Computed values

Cs₂SbOF₅ (space group I4mm, no. 107) by GGA-PBEsol → ΔEf -2.46 eV per atom
HfS₂Br₂ (space group P1̄, no. 2) by r2SCAN+D3(BJ) → orientationally averaged effective hole mass (harmonic average) 1.713 m₀